Crystal & Space group & Functional & Bulk modulus [GPa] & experimental value \\
\hline
ScZn2Sn & P4/mmm & r²SCAN & 83 & - \\
YCu2Ga2 & P4/nmm & r²SCAN & 105 & - \\
TiV3Ga2C2 & P3m1 & r²SCAN & 181 & - \\
Y3ScZn4 & R-3m & r²SCAN & 68 & - \\
W3MoTe4Se4 & P-6m2 & r²SCAN+rVV10 & 46 & - \\
Cu3GeO2(PO4)2 & P21/m & r²SCAN & 96 & - \\
AgCrP2Se6 & C2 & r²SCAN+rVV10 & 32 & - \\
CaLaFeSnO6 & Pc & r²SCAN+U & 171 & - \\
Fe6CoGe & P4/mmm & r²SCAN & 161 & - \\
Zn3In2Te6 & R3 & r²SCAN+rVV10 & 37 & - \\
CdSnSCl2 & Cmcm & r²SCAN+rVV10 & 30 & - \\
Ca4In3Ge4 & C2/m & r²SCAN & 49 & - \\
Ti2MnPtSb2 & R3m & r²SCAN & 109 & - \\
Sb3Te2S & P-3m1 & r²SCAN+rVV10 & 31 & - \\
TiMo4Al & C2/m & r²SCAN & 195 & - \\
TiTeSe4 & C2/m & r²SCAN+rVV10 & 33 & - \\
UOBr4 & I4/m & r²SCAN+rVV10 & 21 & - \\
VNi2Al3 & P4/mmm & r²SCAN & 145 & - \\
Ag2AuAsTe4 & P2/m & r²SCAN+rVV10 & 52 & - \\
Y4ScAg3 & Pmmm & r²SCAN & 61 & - \\
CaRhIrGe2 & I-4m2 & r²SCAN & 121 & - \\
CdSnF6 & R-3 & r²SCAN & 18 & - \\
C4H18B12 & C2/c & r²SCAN+rVV10 & 9 & - \\
As2Se3 & P-1 & r²SCAN+rVV10 & 16 & As2Se3 (amorphous): bulk modulus 14 GPa \\
AuGeP & C2 & r²SCAN & 90 & - \\
Co3Pd5 & P4/mmm & r²SCAN & 181 & - \\
YCu3Se3 & R-3 & r²SCAN & 67 & - \\
Ti10RhSb5 & I422 & r²SCAN & 132 & - \\
MgHf2Rh4Zn & R-3m & r²SCAN & 185 & - \\
SrMgPt2Al & I-4m2 & r²SCAN & 90 & - \\
BaSrP2O7 & Pnma & r²SCAN & 62 & - \\
FeNi9Al2 & P4/mmm & r²SCAN & 205 & - \\